VAu (#11) by PBEsol => G_Hill 29.15 GPa, VRH Young's modulus 83.08 GPa, νH 0.425, polycrystalline longitudinal sound velocity 4.079 km s⁻¹, polycrystalline transverse sound velocity 1.473 km s⁻¹, Debye temperature from elastic constants 200.6 K